the crystalline HfTaC2/a-HfO2 interface was studied in r2SCAN with HSE06 band edges (remark: a learned potential made the glass; doubtful), where its hole barrier equals 4.176 eV.